According to RPBE//rev-vdW-DF2, *RuF2 → *RuF + *F over Ru(0001) has a forward activation barrier from the adsorbed reactant of 0.15 eV.

At the rev-vdW-DF2 level, *CH3OH → *CH3O + *H over Mo(111) (remark: this method missed its lab check) shows a forward activation barrier from the adsorbed reactant of 0.43 eV and a transition-state level on the energy profile, with the gas-phase reactant as zero of -0.48 eV.